Relaxed structures from a DFT study of SiH3SiH2SiH2 adsorbed on Co/Si-terminated CoSi(100) precovered with 0.6 iPr-dad per nm²

They can include metastable forms and reference structures, such as a clean host or a free molecule. Learned potentials proposed many of the starting structures, and made any amorphous part.

A slab (C8Co64H23N2Si67), relaxed in rev-vdW-DF2 with the first 64 atoms held:
164
Lattice="12.4992 0 0 0 12.4992 0 0 0 25" pbc="T T F"
Co 0 2.219 6
Co 6.25 2.219 6
Co 3.125 5.344 6
Co 9.374 5.344 6
Co 0 8.469 6
Co 6.25 8.469 6
Co 3.125 11.594 6
Co 9.374 11.594 6
Si 0.983 0 6.055
Si 7.232 0 6.055
Si 4.107 3.125 6.055
Si 10.357 3.125 6.055
Si 0.983 6.25 6.055
Si 7.232 6.25 6.055
Si 4.107 9.374 6.055
Si 10.357 9.374 6.055
Si 4.687 0.58 6.874
Si 10.937 0.58 6.874
Co 2.468 1.562 6.929
Co 8.718 1.562 6.929
Si 1.562 3.704 6.874
Si 7.812 3.704 6.874
Co 5.593 4.687 6.929
Co 11.842 4.687 6.929
Si 4.687 6.829 6.874
Si 10.937 6.829 6.874
Co 2.468 7.812 6.929
Co 8.718 7.812 6.929
Si 1.562 9.954 6.874
Si 7.812 9.954 6.874
Co 5.593 10.937 6.929
Co 11.842 10.937 6.929
Co 4.687 2.468 8.21
Co 10.937 2.468 8.21
Co 1.562 5.593 8.21
Co 7.812 5.593 8.21
Co 4.687 8.718 8.21
Co 10.937 8.718 8.21
Co 1.562 11.842 8.21
Co 7.812 11.842 8.21
Si 0.58 1.562 8.264
Si 6.829 1.562 8.264
Si 3.704 4.687 8.264
Si 9.954 4.687 8.264
Si 0.58 7.812 8.264
Si 6.829 7.812 8.264
Si 3.704 10.937 8.264
Si 9.954 10.937 8.264
Co 5.344 0 9.139
Co 11.594 0 9.139
Si 3.125 0.983 9.084
Si 9.374 0.983 9.084
Co 2.219 3.125 9.139
Co 8.469 3.125 9.139
Si 0 4.107 9.084
Si 6.25 4.107 9.084
Co 5.344 6.25 9.139
Co 11.594 6.25 9.139
Si 3.125 7.232 9.084
Si 9.374 7.232 9.084
Co 2.219 9.374 9.139
Co 8.469 9.374 9.139
Si 0 10.357 9.084
Si 6.25 10.357 9.084
Co 0.017 2.237 10.417
Co 6.244 2.203 10.414
Co 9.377 5.333 10.422
Co 3.143 5.361 10.419
Co 0.01 8.454 10.416
Co 6.268 8.484 10.433
Co 3.135 11.574 10.419
Co 9.37 11.587 10.441
Si 0.987 0.001 10.479
Si 4.099 3.135 10.477
Si 10.358 3.127 10.49
Si 7.23 6.248 10.493
Si 0.991 6.256 10.49
Si 4.125 9.381 10.503
Si 10.359 9.366 10.487
Si 7.23 12.484 10.518
Si 4.667 0.564 11.302
Si 10.97 0.591 11.264
Co 2.473 1.537 11.296
Si 1.575 3.696 11.296
Si 7.806 3.674 11.309
Co 5.603 4.662 11.303
Si 4.71 6.824 11.305
Si 10.942 6.819 11.286
Co 8.726 7.798 11.329
Si 1.566 9.934 11.306
Si 7.846 9.951 11.324
Co 11.854 10.909 11.283
Co 8.747 1.525 11.362
Co 11.837 4.695 11.36
Co 2.489 7.82 11.352
Co 5.631 10.924 11.398
Co 4.681 2.499 12.586
Co 10.998 2.503 12.608
Co 1.614 5.595 12.591
Co 7.827 5.566 12.613
Co 4.757 8.735 12.638
Co 11.011 8.703 12.622
Co 1.598 11.836 12.582
Si 6.761 1.588 12.671
Si 9.93 4.592 12.797
Si 0.622 7.734 12.818
Si 3.684 10.891 12.787
Si 9.986 10.978 12.758
Co 7.839 11.873 12.761
Si 0.634 1.551 12.866
Si 3.738 4.68 12.866
Si 6.88 7.774 12.89
Co 2.207 3.088 13.411
Co 5.34 6.201 13.416
Si 9.419 7.063 13.415
Si 0.058 10.33 13.44
Co 11.634 12.459 13.357
Si 9.613 0.948 13.501
Si 3.176 0.958 13.463
Co 8.329 3.018 13.518
Si 0.104 4.054 13.482
Si 6.272 4.067 13.494
Co 11.566 6.185 13.545
Si 3.242 7.162 13.473
Co 8.589 9.249 13.518
Si 6.398 10.207 13.535
Co 5.287 12.471 13.493
Co 2.191 9.24 13.567
H 11.793 5.162 14.703
C 7.807 12.483 14.758
N 8.529 1.263 14.902
Si 10.378 9.284 14.91
H 2.539 9.721 14.971
N 5.776 11.19 14.993
H 8.535 9.345 15.062
C 6.386 12.437 15.164
H 8.379 11.686 15.263
Si 11.73 7.436 15.448
Si 1.37 8.555 15.643
H 4.418 9.758 15.614
H 8.948 3.793 15.716
H 10.562 10.525 15.749
H 10.54 2.984 15.843
H 3.298 11.986 15.95
H 6.028 0.548 16.002
C 4.963 10.588 16.091
C 8.849 1.691 16.297
C 9.536 3.05 16.289
H 2.282 7.591 16.365
H 10.65 0.497 16.526
H 6.625 9.292 16.656
H 1.094 9.623 16.679
C 3.956 11.545 16.713
H 7.872 1.798 16.807
H 11.429 6.784 16.78
C 9.694 0.661 17.049
C 5.928 10.003 17.123
H 9.189 12.19 17.153
H 9.637 3.427 17.318
H 4.444 12.358 17.271
H 3.324 10.988 17.42
H 6.515 10.8 17.608
H 5.362 9.47 17.901
H 9.914 1.033 18.061

A slab (C8Co64H23N2Si67), relaxed in rev-vdW-DF2 with the first 64 atoms held:
164
Lattice="12.4992 0 0 0 12.4992 0 0 0 25" pbc="T T F"
Co 0 2.219 6
Co 6.25 2.219 6
Co 3.125 5.344 6
Co 9.374 5.344 6
Co 0 8.469 6
Co 6.25 8.469 6
Co 3.125 11.594 6
Co 9.374 11.594 6
Si 0.983 0 6.055
Si 7.232 0 6.055
Si 4.107 3.125 6.055
Si 10.357 3.125 6.055
Si 0.983 6.25 6.055
Si 7.232 6.25 6.055
Si 4.107 9.374 6.055
Si 10.357 9.374 6.055
Si 4.687 0.58 6.874
Si 10.937 0.58 6.874
Co 2.468 1.562 6.929
Co 8.718 1.562 6.929
Si 1.562 3.704 6.874
Si 7.812 3.704 6.874
Co 5.593 4.687 6.929
Co 11.842 4.687 6.929
Si 4.687 6.829 6.874
Si 10.937 6.829 6.874
Co 2.468 7.812 6.929
Co 8.718 7.812 6.929
Si 1.562 9.954 6.874
Si 7.812 9.954 6.874
Co 5.593 10.937 6.929
Co 11.842 10.937 6.929
Co 4.687 2.468 8.21
Co 10.937 2.468 8.21
Co 1.562 5.593 8.21
Co 7.812 5.593 8.21
Co 4.687 8.718 8.21
Co 10.937 8.718 8.21
Co 1.562 11.842 8.21
Co 7.812 11.842 8.21
Si 0.58 1.562 8.264
Si 6.829 1.562 8.264
Si 3.704 4.687 8.264
Si 9.954 4.687 8.264
Si 0.58 7.812 8.264
Si 6.829 7.812 8.264
Si 3.704 10.937 8.264
Si 9.954 10.937 8.264
Co 5.344 0 9.139
Co 11.594 0 9.139
Si 3.125 0.983 9.084
Si 9.374 0.983 9.084
Co 2.219 3.125 9.139
Co 8.469 3.125 9.139
Si 0 4.107 9.084
Si 6.25 4.107 9.084
Co 5.344 6.25 9.139
Co 11.594 6.25 9.139
Si 3.125 7.232 9.084
Si 9.374 7.232 9.084
Co 2.219 9.374 9.139
Co 8.469 9.374 9.139
Si 0 10.357 9.084
Si 6.25 10.357 9.084
Co 0.01 2.232 10.418
Co 6.255 2.225 10.414
Co 3.134 5.348 10.417
Co 9.372 5.332 10.441
Co 0.019 8.455 10.412
Co 6.263 8.479 10.43
Co 3.128 11.578 10.414
Co 9.378 11.586 10.442
Si 10.353 3.12 10.502
Si 4.103 3.152 10.477
Si 7.236 6.232 10.516
Si 0.989 6.251 10.488
Si 4.117 9.38 10.481
Si 10.359 9.374 10.482
Si 0.978 12.497 10.484
Si 7.239 12.483 10.512
Si 4.668 0.584 11.277
Si 10.965 0.558 11.282
Co 2.468 1.54 11.285
Si 1.574 3.698 11.293
Si 7.826 3.697 11.33
Co 5.607 4.697 11.337
Si 4.689 6.824 11.315
Si 10.967 6.806 11.283
Co 2.489 7.791 11.301
Si 1.556 9.932 11.294
Si 7.847 9.964 11.317
Co 11.859 10.896 11.297
Co 8.745 1.51 11.371
Co 11.843 4.681 11.355
Co 8.72 7.794 11.353
Co 5.625 10.938 11.367
Co 4.672 2.502 12.575
Co 10.987 2.463 12.614
Co 1.619 5.615 12.603
Co 10.991 8.689 12.568
Co 4.714 8.756 12.608
Co 1.599 11.854 12.595
Si 6.771 1.572 12.651
Si 6.811 7.836 12.736
Si 3.69 10.925 12.732
Co 7.895 5.595 12.764
Si 0.615 7.788 12.848
Co 7.829 11.837 12.761
Si 0.626 1.542 12.862
Si 9.978 4.572 12.867
Si 3.738 4.697 12.891
Si 10.018 10.879 12.899
Si 3.176 0.963 13.445
Co 2.211 3.088 13.394
Si 9.522 7.126 13.437
Co 2.202 9.326 13.415
Co 11.633 12.422 13.382
Si 9.592 0.896 13.506
Co 8.327 3.014 13.507
Si 0.118 4.02 13.464
Si 6.249 3.996 13.454
Co 11.639 6.13 13.54
Co 5.376 6.205 13.529
Si 3.207 7.215 13.466
Co 8.475 9.265 13.536
Si 6.312 10.228 13.535
Si 0.088 10.288 13.467
Co 5.296 12.493 13.456
C 7.759 12.446 14.77
N 8.53 1.19 14.928
H 12.231 6.013 14.961
Si 7.122 6.081 14.954
H 8.836 9.72 14.953
N 5.668 11.233 14.987
H 5.414 6.412 15.099
C 6.333 12.451 15.166
H 8.291 11.618 15.265
Si 8.413 8.008 15.425
H 3.881 10.234 15.358
Si 10.77 6.809 15.538
H 9.107 3.631 15.844
H 10.665 2.759 15.85
H 5.983 0.606 15.972
C 4.659 10.734 15.968
H 7.27 5.089 16.077
H 3.619 0.145 16.151
H 11.401 8.015 16.167
H 5.702 8.842 16.229
C 8.944 1.518 16.324
H 10.697 0.232 16.357
C 9.689 2.844 16.352
H 10.437 5.804 16.601
C 5.325 9.675 16.843
C 3.996 11.83 16.789
H 8.005 1.63 16.9
H 8.604 8.427 16.861
C 9.791 0.411 16.962
H 9.249 11.958 17.057
H 3.137 11.399 17.321
H 9.857 3.164 17.391
H 6.167 10.105 17.411
H 4.679 12.253 17.542
H 4.596 9.264 17.557
H 10.105 0.718 17.97

A slab (C8Co64H23N2Si67), relaxed in rev-vdW-DF2 with the first 64 atoms held:
164
Lattice="12.4992 0 0 0 12.4992 0 0 0 25" pbc="T T F"
Co 0 2.219 6
Co 6.25 2.219 6
Co 3.125 5.344 6
Co 9.374 5.344 6
Co 0 8.469 6
Co 6.25 8.469 6
Co 3.125 11.594 6
Co 9.374 11.594 6
Si 0.983 0 6.055
Si 7.232 0 6.055
Si 4.107 3.125 6.055
Si 10.357 3.125 6.055
Si 0.983 6.25 6.055
Si 7.232 6.25 6.055
Si 4.107 9.374 6.055
Si 10.357 9.374 6.055
Si 4.687 0.58 6.874
Si 10.937 0.58 6.874
Co 2.468 1.562 6.929
Co 8.718 1.562 6.929
Si 1.562 3.704 6.874
Si 7.812 3.704 6.874
Co 5.593 4.687 6.929
Co 11.842 4.687 6.929
Si 4.687 6.829 6.874
Si 10.937 6.829 6.874
Co 2.468 7.812 6.929
Co 8.718 7.812 6.929
Si 1.562 9.954 6.874
Si 7.812 9.954 6.874
Co 5.593 10.937 6.929
Co 11.842 10.937 6.929
Co 4.687 2.468 8.21
Co 10.937 2.468 8.21
Co 1.562 5.593 8.21
Co 7.812 5.593 8.21
Co 4.687 8.718 8.21
Co 10.937 8.718 8.21
Co 1.562 11.842 8.21
Co 7.812 11.842 8.21
Si 0.58 1.562 8.264
Si 6.829 1.562 8.264
Si 3.704 4.687 8.264
Si 9.954 4.687 8.264
Si 0.58 7.812 8.264
Si 6.829 7.812 8.264
Si 3.704 10.937 8.264
Si 9.954 10.937 8.264
Co 5.344 0 9.139
Co 11.594 0 9.139
Si 3.125 0.983 9.084
Si 9.374 0.983 9.084
Co 2.219 3.125 9.139
Co 8.469 3.125 9.139
Si 0 4.107 9.084
Si 6.25 4.107 9.084
Co 5.344 6.25 9.139
Co 11.594 6.25 9.139
Si 3.125 7.232 9.084
Si 9.374 7.232 9.084
Co 2.219 9.374 9.139
Co 8.469 9.374 9.139
Si 0 10.357 9.084
Si 6.25 10.357 9.084
Co 0.008 2.229 10.427
Co 6.275 2.221 10.422
Co 3.136 5.337 10.419
Co 9.376 5.348 10.438
Co 0.019 8.46 10.417
Co 6.252 8.474 10.422
Co 3.14 11.59 10.417
Co 9.392 11.581 10.414
Si 4.11 3.137 10.473
Si 10.357 3.131 10.5
Si 0.99 6.245 10.489
Si 7.233 6.242 10.517
Si 4.107 9.382 10.488
Si 10.361 9.38 10.486
Si 0.986 12.488 10.48
Si 7.24 12.496 10.479
Si 4.705 0.566 11.288
Si 10.931 0.561 11.297
Co 2.473 1.534 11.333
Co 8.736 1.527 11.3
Si 1.591 3.688 11.317
Si 7.828 3.707 11.305
Co 5.606 4.689 11.331
Si 4.687 6.818 11.312
Si 10.967 6.817 11.292
Co 2.483 7.785 11.303
Si 1.564 9.935 11.304
Si 7.824 9.951 11.3
Co 11.863 10.911 11.309
Co 5.582 10.961 11.346
Co 11.85 4.687 11.358
Co 8.712 7.803 11.364
Co 4.675 2.441 12.544
Co 10.967 2.477 12.622
Co 1.62 5.596 12.609
Co 4.7 8.741 12.611
Co 10.982 8.708 12.575
Co 1.618 11.848 12.597
Co 7.855 11.827 12.586
Si 0.575 1.545 12.732
Co 7.896 5.611 12.746
Si 6.798 7.85 12.745
Si 6.838 1.504 12.788
Si 0.609 7.796 12.842
Si 3.729 4.649 12.87
Si 10.004 4.622 12.877
Si 3.735 10.906 12.851
Si 9.985 10.892 12.899
Co 8.417 3.048 13.41
Si 6.278 3.949 13.41
Co 2.197 9.319 13.429
Co 11.583 12.444 13.403
Si 3.196 0.857 13.478
Si 9.461 0.914 13.46
Co 2.205 3.054 13.52
Si 0.11 4.028 13.49
Co 11.651 6.148 13.546
Co 5.371 6.168 13.509
Si 3.2 7.193 13.459
Si 9.517 7.158 13.461
Si 0.08 10.313 13.475
Si 6.292 10.328 13.466
Co 8.438 9.303 13.554
Co 5.336 12.458 13.618
Si 7.118 6.055 14.941
H 12.263 6.115 14.968
H 8.733 9.835 14.953
N 2.651 1.596 15.052
H 5.404 6.332 15.088
H 0.742 0.754 15.155
N 5.599 0.635 15.363
Si 8.345 8.027 15.411
H 7.388 12.076 15.397
Si 10.736 6.758 15.54
C 3.684 2.16 15.818
C 1.515 1.065 15.887
C 4.971 1.67 15.966
H 7.312 5.036 16.035
H 2.354 11.557 15.956
C 6.736 0.051 16.145
H 7.863 1.922 16.246
H 0.686 3.047 16.241
H 11.312 7.945 16.251
H 3.398 2.986 16.474
H 10.353 5.698 16.529
H 5.631 10.709 16.508
C 1.973 12.324 16.648
H 5.535 2.198 16.742
C 0.905 2.123 16.798
H 8.588 8.419 16.843
C 7.599 1.071 16.895
C 6.203 11.46 17.076
H 8.534 0.574 17.194
H 12.457 1.74 17.204
H 1.125 11.892 17.2
H 2.767 0.075 17.368
H 1.559 2.366 17.648
H 7.037 10.953 17.584
H 7.124 1.453 17.811
H 5.538 11.892 17.841

A slab (C8Co64H23N2Si67), relaxed in rev-vdW-DF2 with the first 64 atoms held:
164
Lattice="12.4992 0 0 0 12.4992 0 0 0 25" pbc="T T F"
Co 0 2.219 6
Co 6.25 2.219 6
Co 3.125 5.344 6
Co 9.374 5.344 6
Co 0 8.469 6
Co 6.25 8.469 6
Co 3.125 11.594 6
Co 9.374 11.594 6
Si 0.983 0 6.055
Si 7.232 0 6.055
Si 4.107 3.125 6.055
Si 10.357 3.125 6.055
Si 0.983 6.25 6.055
Si 7.232 6.25 6.055
Si 4.107 9.374 6.055
Si 10.357 9.374 6.055
Si 4.687 0.58 6.874
Si 10.937 0.58 6.874
Co 2.468 1.562 6.929
Co 8.718 1.562 6.929
Si 1.562 3.704 6.874
Si 7.812 3.704 6.874
Co 5.593 4.687 6.929
Co 11.842 4.687 6.929
Si 4.687 6.829 6.874
Si 10.937 6.829 6.874
Co 2.468 7.812 6.929
Co 8.718 7.812 6.929
Si 1.562 9.954 6.874
Si 7.812 9.954 6.874
Co 5.593 10.937 6.929
Co 11.842 10.937 6.929
Co 4.687 2.468 8.21
Co 10.937 2.468 8.21
Co 1.562 5.593 8.21
Co 7.812 5.593 8.21
Co 4.687 8.718 8.21
Co 10.937 8.718 8.21
Co 1.562 11.842 8.21
Co 7.812 11.842 8.21
Si 0.58 1.562 8.264
Si 6.829 1.562 8.264
Si 3.704 4.687 8.264
Si 9.954 4.687 8.264
Si 0.58 7.812 8.264
Si 6.829 7.812 8.264
Si 3.704 10.937 8.264
Si 9.954 10.937 8.264
Co 5.344 0 9.139
Co 11.594 0 9.139
Si 3.125 0.983 9.084
Si 9.374 0.983 9.084
Co 2.219 3.125 9.139
Co 8.469 3.125 9.139
Si 0 4.107 9.084
Si 6.25 4.107 9.084
Co 5.344 6.25 9.139
Co 11.594 6.25 9.139
Si 3.125 7.232 9.084
Si 9.374 7.232 9.084
Co 2.219 9.374 9.139
Co 8.469 9.374 9.139
Si 0 10.357 9.084
Si 6.25 10.357 9.084
Co 6.277 2.226 10.445
Co 12.497 2.216 10.438
Co 3.134 5.327 10.41
Co 9.368 5.332 10.445
Co 0.014 8.485 10.415
Co 6.244 8.454 10.414
Co 3.143 11.607 10.42
Co 9.378 11.576 10.425
Si 4.132 3.135 10.493
Si 10.356 3.12 10.503
Si 7.229 6.228 10.523
Si 0.987 6.266 10.462
Si 4.1 9.386 10.477
Si 10.354 9.383 10.49
Si 0.991 12.494 10.481
Si 7.231 12.49 10.494
Si 4.708 0.57 11.31
Si 10.935 0.575 11.29
Co 8.755 1.532 11.298
Co 2.499 1.569 11.337
Si 1.581 3.697 11.279
Si 7.835 3.708 11.314
Co 11.827 4.693 11.333
Si 4.664 6.821 11.298
Si 10.963 6.832 11.271
Co 2.469 7.795 11.289
Si 1.565 9.944 11.301
Si 7.813 9.923 11.314
Co 5.604 10.911 11.307
Co 5.628 4.682 11.387
Co 8.733 7.766 11.361
Co 11.831 10.946 11.356
Co 1.589 5.599 12.55
Co 4.725 2.491 12.626
Co 10.98 8.715 12.585
Co 4.675 8.75 12.589
Co 1.613 11.84 12.593
Co 7.829 11.817 12.619
Si 0.648 1.462 12.727
Co 11.007 2.438 12.74
Si 6.753 7.844 12.68
Si 3.676 4.66 12.771
Si 9.997 4.671 12.842
Co 7.865 5.632 12.787
Si 6.855 1.535 12.877
Si 0.623 7.798 12.86
Si 9.949 10.841 12.869
Si 3.732 10.922 12.862
Si 9.366 0.86 13.399
Co 8.491 3.044 13.397
Si 0.078 4.071 13.401
Co 2.192 9.335 13.418
Co 5.334 12.447 13.424
Si 3.234 0.908 13.493
Co 2.205 2.999 13.545
Si 6.373 3.964 13.523
Co 5.278 6.229 13.484
Co 11.641 6.189 13.537
Si 3.16 7.212 13.465
Si 9.573 7.177 13.481
Co 8.343 9.262 13.512
Si 0.09 10.308 13.481
Si 6.282 10.312 13.499
Co 11.577 12.425 13.516
C 7.837 6.239 14.8
Si 11.449 1.675 14.944
H 2.606 3.452 14.943
H 11.588 6.784 14.94
N 8.574 7.516 14.937
N 5.773 4.961 14.983
C 6.392 6.205 15.14
H 11.727 12.45 15.088
Si 0.933 2.894 15.428
H 8.389 5.457 15.361
Si 12.196 5.204 15.535
H 4.422 3.538 15.64
H 10.87 8.873 15.609
H 6.006 6.833 15.948
H 9.48 9.94 15.927
H 10.414 1.812 16.032
H 3.339 5.79 15.99
C 4.983 4.367 16.1
H 0.823 5.829 16.302
C 9.071 7.84 16.307
C 10.012 9.037 16.275
H 11.086 4.858 16.485
H 6.658 3.071 16.622
C 3.997 5.331 16.743
H 9.635 6.953 16.661
H 1.391 2.931 16.868
H 7.24 8.869 16.869
C 5.973 3.782 17.109
H 4.504 6.134 17.301
C 7.917 8.101 17.277
H 10.392 9.231 17.289
H 3.366 4.78 17.455
H 7.339 7.193 17.492
H 6.573 4.579 17.577
H 5.429 3.249 17.903
H 8.319 8.468 18.233
